DFT results

When HfTiN [Cmmm] is calculated with r2SCAN, the shear modulus is 114 GPa and the Young's modulus is 290 GPa.

When cinnabar mercuric telluride [P3_121] is calculated with r2SCAN, the formation energy is -0.17 eV/atom. When HgTe (cubic, F-43m) is measured, the formation enthalpy is -32.2 kJ/mol (298 K).

When Bi4CuSnIr7Te2Se9 [P1] (temperature: 300) is calculated with Boltzmann equation in PET-MAD, on a structure that the potential relaxed and DFT didn't, the share of the lattice thermal conductivity that is tunnelling between modes at 300 K by the Boltzmann equation in a learned potential is 6.27 %, the share of the heat-carrying phonons' scattering that is by four-phonon collisions at 300 K by the Boltzmann equation in a learned potential is 9.9 %, the free path beyond which half of the heat is carried at 300 K by the Boltzmann equation in a learned potential is 67.7 nm, the lattice thermal conductivity along a at 300 K by the Boltzmann equation in a learned potential is 2.82 W/(m K), the lattice thermal conductivity along b at 300 K by the Boltzmann equation in a learned potential is 2.93 W/(m K) and the lattice thermal conductivity along c at 300 K by the Boltzmann equation in a learned potential is 2.76 W/(m K).

When Na3HTe [Pm-3m] is calculated with r2SCAN, the volume is 21.0 Å³/atom.